{"compound": "Tl2MnCr2Te6", "space_group": "C2/m", "method": "r2SCAN+rVV10", "intraband plasma frequency [eV]": 1.93, "RMS Fermi velocity [×10⁵ m/s]": 3.45, "product of resistivity and mean free path [×10⁻¹⁶ Ω m²]": 49.2, "ω_p,min [eV]": 1.54, "maximum plasma frequency [eV]": 2.20, "ρλ product along the best axis [×10⁻¹⁶ Ω m²]": 40.7}
{"compound": "tetragonal La₂Cu₄GaGe₃", "space_group": "P-4m2", "method": "DFT (r2SCAN)", "occupation n_4p per Ge atom": 3.2, "E_F-referenced center of mass of the occupied Ge 4p partial DOS [eV]": -2.90}